DFT results

We ran r2SCAN meta-GGA on La3CO2 in Immm, #71 and found that its reflection dip wavelength λ_dip is 400 nm and its reflectance R(λ_dip) is 16 %.
We ran r2SCAN meta-GGA on Hf3MoZn2 in Cmmm and found that its reflection dip wavelength λ_dip is 630 nm and its reflectance R(λ_dip) is 48 %.